First-principles data

* B2 cobalt monoaluminide(110): r²SCAN surface energy σ 2.39 J/m^2
* bismuth arsenide in R3: r²SCAN+rVV10 net magnetization 0.00 μ_B/atom
* Ba$_2$Pt$_2$In in C2/c: r²SCAN modulus of rigidity (G) 22 GPa, tensile modulus 59 GPa
* Li$_8$GeO$_6$(21$\bar{3}$0) in P6$_3$cm: r²SCAN surface energy σ 1.07 J/m^2
* Fe$_5$SiB$_2$(102) in I4/mcm: r²SCAN surface energy σ 2.35 J/m^2
* NiPtSn$_2$(10$\bar{1}$0) in P$\bar{3}$m1: RPBE DFT (RPBE) adsorption energy for C* 3.74 eV, ΔE$_{ads}$(CH$_3$) at the RPBE level 0.72 eV, RPBE adsorption energy of C relative to that of CH$_3$ 3.02 eV
* Li$_2$CaSn$_2$Te$_4$ in R$\bar{3}$m, hydrogen in an interstitial position (H$_{i}$): the study of a defect (r²SCAN, against HSE06's band edges) defect formation energy E$_f$ (E$_F$ at midgap, most favorable chemical potentials) 1.57 eV
* Sr$_{10}$O(AsO$_4$)$_6$ in P$\bar{6}$: HSE ΔE$_f$ -2.39 eV per atom
* β-hafnium nitride bromide in R$\bar{3}$m: r²SCAN density ρ 7.92 g/cc, energy relative to competing phases -150 meV/atom, cohesive energy 6.07 eV per atom
* ordered Cs$_{0.5}$Li$_{0.5}$I in Cmc2$_1$: r²SCAN+rVV10 hydrogenic donor binding energy 143.37 meV, effective donor Bohr radius a$_D$ 8.5 Å, static permittivity ε$_s$ in the screened Coulomb potential of a point charge 6.5
* CsZr$_3$Ta$_6$N$_{12}$ in P31m, non-spin-polarized: r²SCAN volume 14.8 Å^3/atom
* BiCuI4 in P4122: r²SCAN+rVV10 computed minimum direct band gap 1.67 eV
* YCoAl in Imma: r²SCAN (remark: the magnetic order is undecided) net magnetization 0.00 μ_B/atom
* LaY$_{10}$Ta$_4$TcO$_{28}$ in P2: r²SCAN volume 13.3 Å^3/atom
* K$_2$HfO$_2$(O$_2$) in C2/c: r²SCAN self-trapping energy E$_{ST}$ of a hole 1.56 eV, energy of the self-trapped hole level above the valence band maximum 3.25 eV, energy level above the VBM of a hole self-trapped on O 3.25 eV
* TiTaC$_2$(10$\bar{1}$4) in R$\bar{3}$m, slab: large: r²SCAN E$_{ad}$ of H using r²SCAN 0.13 eV